Computed values

| formula | symmetry | system | lab value | method | remark | result |
|---|---|---|---|---|---|---|
| Zr2Sb | I4/mmm | - | - | r2SCAN meta-GGA | - | density 7.42 g/cm³; energy above competing phases -26 meV/atom; cohesive energy 5.39 eV/atom; states at Fermi level 0.64 per eV per atom |
| NaMnSi2O6 | C2/c | - | density 3.61 g/cm³ (namansilite (pyroxene)) | r2SCAN meta-GGA | - | density 3.60 g/cm³; energy above competing phases -14 meV/atom; cohesive energy 5.74 eV/atom |
| Os2Ir7B | P-6m2 | - | - | r2SCAN meta-GGA | - | density 21.46 g/cm³; energy above competing phases 57 meV/atom; cohesive energy 7.20 eV/atom; states at Fermi level 0.91 per eV per atom |
| Mo2CoAs3 | P2_1/m | - | - | r2SCAN meta-GGA | - | volume 16 Å³/atom |
| Th8Zn5Ga3Si10 | P3m1 | compare: mixture | - | BEEF-vdW | - | formation energy in BEEF-vdW -0.528 eV per atom; spread of the formation energy over BEEF-vdW's ensemble 0.101 eV per atom; spread of the energy above the mixture of its competing phases 10 meV per atom; share of the ensemble in which it lies below the mixture of its competing phases 0.00 % |
| Mg7Cd8Zn16SnTe32 | P-42m | - | - | HSE06 hybrid DFT | - | magnetic moment 0.0 μB/atom |
| Zn3Ga2N4 | P6_3/mmc | - | - | r2SCAN meta-GGA | - | theoretical band gap 0.3 eV |
| BiNb18Sb10Te31 | P3m1 | - | - | r²SCAN+rVV10 | - | bulk modulus 101 GPa |
| HfSnB | R-3m | - | - | r2SCAN meta-GGA | - | volume 17 Å³/atom |
| K2Cu2PtS4 | C2/m | - | - | HSE06 hybrid DFT | - | theoretical band gap 0.3 eV |
| YPtAl2 | Cmcm | - | - | r2SCAN meta-GGA | - | mean energy of a set of vacancies 2.16 eV |
| Ni9Be3Si4 | P4/mmm | - | - | r2SCAN meta-GGA | - | density 6.96 g/cm³; energy above competing phases 28 meV/atom; cohesive energy 4.99 eV/atom; states at Fermi level 0.50 per eV per atom |
| ScInTe3 | Pnma | - | - | r2SCAN meta-GGA | - | formation energy -0.9 eV/atom |
| Na2Ti2O5 | Ima2 | - | - | the study of doping limits (r²SCAN, against HSE06's band edges) | - | p-type doping limit above the valence-band top 1.01 eV; n-type doping limit below the conduction-band bottom 0.31 eV |
| BaLaAlHfO6 | F-43m | (311) slab | - | r2SCAN meta-GGA | perhaps lowered by a distortion | surface energy 2.0 J/m2 |
| Mg4Hg2O3 | P-3m1 | - | - | r2SCAN meta-GGA | - | volume 13 Å³/atom |
| germanium disulphide (GeS2) | P4_2/nmc | - | GeS2 (phase not stated): formation enthalpy -125.4 kJ/mol (298 K) | r2SCAN meta-GGA | - | formation energy -0.4 eV/atom |
| Ga7BN8 | Cm | (001) slab | - | the study of adsorption in HSE06+D4 (starting from r²SCAN's structures) | on one of two sides that nearly tie | adsorption energy of H by HSE06+D4 -0.88 eV |
| CoNiSi | P6_3/mmc | - | - | r2SCAN meta-GGA | - | largest atomic moment 1.38 μB; magnetisation 0.00 T; size of the spin polarisation at Fermi level 0.00 %; lead of parallel spins over the best other order -62 meV per magnetic atom |
| SnGe4Si5 | I-4 | - | - | r2SCAN meta-GGA | - | magnetic moment 0.0 μB/atom |
| Zn2GaO2N | Cmc2_1 | (190) slab | - | r2SCAN meta-GGA | - | surface energy 1.4 J/m2 |
| BaLa6Hf14N21 | P-3 | - | - | r2SCAN meta-GGA | - | volume 14 Å³/atom |
| Ca3Al2Te2O12 | P1 | (001) surface | - | r2SCAN meta-GGA | may be polar | surface energy 1.7 J/m2 |
| MgB3N | Immm | - | - | r2SCAN meta-GGA | - | volume 9 Å³/atom |